Task: estimate the rev-vdW-DF2 result for SiCl3N(CH3)2 adsorbed on Ni/Si-terminated NiSi(010) (axes b < a < c) (remark: this method missed its lab check on binding energies).
Answer: harmonic free energy of adsorption at 10 Pa (200 °C) 0.67 eV, harmonic free energy of adsorption at 10 Pa (300 °C) 0.93 eV and harmonic free energy of adsorption at 10 Pa (400 °C) 1.20 eV